First-principles data

| formula | symmetry | case | method | remark | result |
|---|---|---|---|---|---|
| GeSi₅ | C2, monoclinic | bismuth dopant on a germanium site (Bi_Ge), 1 out of 8 | LDA | - | calculated gap between filled and empty levels 0.000 eV |
| In2GaAs2Sb | I-4m2 | Cd substituting for In, 1 in 10 | HSE06 | - | calculated gap between filled and empty levels 0.000 eV |
| BeSb₂ | C2/c, monoclinic | lead dopant on an antimony site (Pb_Sb) (site 4 of 5), 3.12% Pb-doped | r²SCAN | - | calculated gap between filled and empty levels 0.000 eV |
| zinc tungstate (ZnWO₄) | P2/c, monoclinic | germanium dopant on a zinc site (Ge_Zn), 1 out of 4 | GAM | - | calculated gap between filled and empty levels 1.378 eV |
| HgZn3Se2Te2 | P3m1 | In substituting for Zn (next to 4 Se), 1 in 12 | LDA | doubtful: the moment doesn't fit the electron count, so bands are partly filled on this k-mesh | calculated gap between filled and empty levels 0.000 eV |
| InGa2As3 | P-4m2 | neutral Ga-on-As antisite (site 2 of 3), 24-atom cell | PBEsol+D3 | - | calculated gap between filled and empty levels 0.000 eV |
| tetragonal tungstic oxide | P4/ncc, tetragonal | aluminum dopant on a tungsten site (Al_W), 1 out of 8 | HSE06 | - | calculated gap between filled and empty levels 0.577 eV; net spin moment of the cell 3 μB; largest spin moment on one atom 1.224 μB |
| Cs6Tl3Ti3Br16Cl2 | Cm | close pair | HSE06 | - | calculated gap between filled and empty levels 2.626 eV; net spin moment of the cell 3 μB; largest spin moment on one atom 0.919 μB |
| Ge₂Te₂TiZr | P4mm, tetragonal | - | rev-vdW-DF2 | - | calculated gap between filled and empty levels 0.000 eV |
| GeS₃Se₅Sn₃ | Pm, monoclinic | tantalum dopant on a tin site (Ta_Sn) (next to 2 S and 4 Se), 1 out of 6 | HSE06+D3(BJ) | - | calculated gap between filled and empty levels 0.000 eV |
| As₂Ga₄PSb | P4̄m2, tetragonal | neutral antimony-site vacancy (V_Sb), 32 atoms/cell | r²SCAN | - | calculated gap between filled and empty levels 0.000 eV |
| Pt₅S₈Se₂ | P3̄m1, trigonal | bromine dopant on a selenium site (Br_Se), 1 out of 6 | rVV10 | - | calculated gap between filled and empty levels 0.000 eV |
| β-indium monoselenide | - | molybdenum dopant on a selenium site (Mo_Se), 1 out of 16 | BEEF-vdW | - | calculated gap between filled and empty levels 0.000 eV |
| Ba₂HgS₃ | Pnma, orthorhombic | phosphorus dopant on a sulfur site (P_S) (site 3 of 3), 8.33% P-doped | LDA | - | calculated gap between filled and empty levels 0.000 eV |
| AlN₆Sc₅ | P3̄m1, trigonal | - | PBEsol | - | calculated gap between filled and empty levels 0.000 eV |
| NbP₂Ta | Pc, monoclinic | - | HSE03 | - | calculated gap between filled and empty levels 0.016 eV |
| AlIn₂PSb₂ | P3m1, trigonal | neutral antisite aluminum on the indium sublattice (Al_In) (site 4 of 4), 48 atoms/cell | r²SCAN | - | calculated gap between filled and empty levels 0.000 eV |
| PdFeCl4 | I-4 | - | r2SCAN+rVV10 | - | calculated gap between filled and empty levels 0.047 eV |
| YTiSi2O7 | C2 | - | evGW0@r2SCAN | - | calculated gap between filled and empty levels 4.045 eV |
| CaCu₃O₁₂Sn₄ | Im3̄, cubic | neutral tin-site vacancy (V_Sn), 40 atoms/cell | DD-r2SCANH | - | calculated gap between filled and empty levels 0.000 eV; net spin moment of the cell 2 μB; largest spin moment on one atom 0.383 μB |
| BiHInRb | R3m, rhombohedral | tellurium dopant on a bismuth site (Te_Bi), 1 out of 8 | HSE06 | - | calculated gap between filled and empty levels 0.000 eV |
| orthorhombic palladium diselenide | Pbca, orthorhombic | hafnium dopant on a palladium site (Hf_Pd), 1 out of 8 | HSE06 | - | calculated gap between filled and empty levels 0.000 eV |
| Ga₃In₄N₇ | I4̄m2, tetragonal | arsenic dopant on a nitrogen site (As_N) (site 1 of 4), 14.3% As-doped | r2SCAN+SOC | - | calculated gap between filled and empty levels 0.000 eV |
| NbO₅V | Pnma, orthorhombic | gallium dopant on a vanadium site (Ga_V), 1 out of 4 | HISS | - | calculated gap between filled and empty levels 0.000 eV; largest spin moment on one atom 0.605 μB |
| Br₆Cs₂Ge | Fm3̄m, cubic | neutral antisite bromine on the germanium sublattice (Br_Ge), 36 atoms/cell | PBEsol+D3(BJ) | - | calculated gap between filled and empty levels 0.183 eV |
| MgSnYb | P31m, trigonal | - | HSE06 | - | calculated gap between filled and empty levels 0.153 eV |
| diamond-cubic Ge | Fd-3m | Bi substituting for Ge, 1 in 32 | N12 | - | calculated gap between filled and empty levels 0.000 eV |
| Sr3CuPtO6 | C2/c | Cr substituting for Pt, 1 in 4 | HSE06 | not the ground state | calculated gap between filled and empty levels 2.304 eV; net spin moment of the cell 6 μB; largest spin moment on one atom 1.778 μB |
| HfS₈Sn₂Zr | P2/m, monoclinic | neutral copper interstitial defect (Cuᵢ), 24 atoms/cell | r2SCAN0 | - | calculated gap between filled and empty levels 0.000 eV |
| Ba6Ni5O15 | R32 | - | optB88-vdW | - | calculated gap between filled and empty levels 0.118 eV |
| As₄In₇PSb₂ | R3m, rhombohedral | neutral antisite indium on the arsenic sublattice (In_As) (site 4 of 4), 42 atoms/cell | PBEsol | doubtful: it relaxed to a cell whose proportions differ from the given one's by over 8% | calculated gap between filled and empty levels 0.000 eV |
| Ba₂Cu₂S₅U | C2/m, monoclinic | - | HSE06 | - | calculated gap between filled and empty levels 1.441 eV; largest spin moment on one atom 1.875 μB |